ωB97M-V/C-PCM//B3LYP-D4 predicts that the aqueous cleavage of the In-N bond of In(OH)2(H2O)-NHIn(OH)2(H2O) (a cluster model of InN) by HF with H3O⁺ (3 further explicit waters, etchant at 1 mol/L, its parts already together, a path on which the metal first binds the new group) (remark: this method missed its lab check; the change with temperature is unreliable; the metal has fewer neighbors than in many solids, so may react far more easily than its film; the metal may hold too few waters; ωB97M-V's barriers on metals are below measured ones; forms with a further bridge, which can be much lower, were left out) has a log10 of the reaction rate per bond in 1/s from the Eyring equation at 80 °C with the preassociated etchant complex at 1 M of 1.6.
HSE06 gives missing O atom near the interface of amorphous Al2O3 with amorphous InGaZn4O7 (3.9 Å deep in the a-Al2O3 layer measured from interface 2, bonded to 4 Al) (remark: one site in one model) a total spin magnetisation in charge state 0 of 0.00 μ_B and a smallest Al-Al interatomic distance across the vacant site (charge state 0) of 2.64 Å.
rev-vdW-DF2//r2SCAN+rVV10 predicts that the ligand transfer O* + SF4 → O-SF3* + F*, which hands F to a top In atom (originally bonded to 5 O) on adsorbate-free In2O3(111) (bixbyite) (A = 1.78 nm² per surface cell) (remark: not checked against measurements; a lower path may exist; other bonds change too; the ligand ends on another atom) has a barrier height for the reverse reaction of 1.63 eV.
ωB97M-V//ωB97X-D3(BJ) predicts that gaseous InF2Cl (name: chlorodifluoroindium) has a proportion of Cl 3p character in the vertically ionised molecular orbital of 93 %, a proportion of F 2p character in the vertically ionised molecular orbital of 5 % and a r_rms of the orbital vacated on vertical ionisation of 1.3 Å.
r2SCAN-D4//ωB97X-D3(BJ) predicts that the gas-phase dissociative ionization e⁻ + IrCp(SMe2) → Ir(SMe2)⁺ + Cp + 2 e⁻ (remark: not checked against measurements; a ground state's spin is unsure) has a reaction threshold energy from thermochemistry at 0 K of 10.36 eV.
r2SCAN+rVV10//rev-vdW-DF2 predicts that the surface reaction CCHCHC(CH)CHC(ads) + O(ads) → CCHCHC(C)CHC(ads) + OH(ads) on Rh(111) (remark: not checked against measurements; the slab's lower magnetic state isn't used) has a reaction energy for separately adsorbed reactants and products of 0.12 eV.
RPBE//r2SCAN+rVV10 gives the removal of one surface atom as Ir(g) on initially bare Ir(111), after adsorbing 3.9 N per nm² (0.76 nm² cell) (remark: not checked against measurements; an upper bound) a minimum removal energy over the sites sampled, any ligands coming from the surface of 7.39 eV.
ωB97X-D3(BJ) predicts that gaseous SnMe2 (name: dimethyltin) has a Sn Hirshfeld charge of 0.35 e and a q_Hirshfeld per Me ligand of -0.18 e.
rev-vdW-DF2 gives lead on the boron site in freestanding monolayer h-BN a favoured charge state q for E_F in the middle of the gap of -1 e.
r2SCAN predicts that an O atom (bonded to 3 In; to 3 In and 1 Zn without the defect; 3.91 Å from the defect) at interstitial H (charge +1; as a hydroxyl; nearest metals Zn at 2.5 Å, Zn at 2.7 Å, Ga at 2.8 Å, In at 2.8 Å and In at 2.9 Å) in amorphous In-Ga-Zn oxide (In:Ga:Zn = 2:2:1) (remark: not checked against measurements; a learned potential made the glass; without the cell's charged background, about 0.2 eV higher per unit of positive charge; with the core hole its sign may differ) has an initial-state oxygen 1s core-electron binding energy minus its mean value in the film without defects of 0.01 eV and a ΔE_B(O 1s, initial state) with respect to the same site in the defect-free cell of 0.07 eV.
r2SCAN + harmonic transition-state theory predicts that F(i) migration in NbAl3 (I4/mmm) (slowest axis ∥ [001]) (remark: not checked against measurements; a lower path may have been missed; the barrier differs much at the rougher settings that chose the path) has a log10 diffusivity (m²/s, T = 100 °C) of -22.5, a log10 diffusivity (m²/s, T = 400 °C) of -15.3, a log10 diffusivity (m²/s, T = 800 °C) of -12.0, an activation energy for diffusion from the Arrhenius slope at 400 °C of 1.19 eV and a common logarithm of the diffusion frequency factor D₀ in m²/s at 400 °C of -6.4.
r2SCAN+rVV10 predicts that tBuCOOH adsorbed on hydroxylated monoclinic HfO2(-111), with 2.3 terminal OH and 2.3 bridging OH per nm² (0.76 intact molecules per nm²) (remark: at best metastable, as a reacted form is lower in r2SCAN+rVV10) has a q_ads (Bader, net) of -0.03 e and a shift in the local vacuum level above the surface upon adsorption of -0.39 eV.